Simulation summary

Q: What does r2SCAN give for ordered Sr3Al0.5Ga0.5O in Fm-3m (remark: doubtful: the cell and its end members may not have kept one structure)?
A: The E_mix (ref. Sr3GaO and Sr3AlO, both Pm-3m) is 0.518 meV/atom.